Computed values

1. Ni2In-type barium fluoride: SCAN0 (remark: doubtful: it includes the strain energy of another functional's geometry) energy relative to the fluorite structure 100.6 meV/atom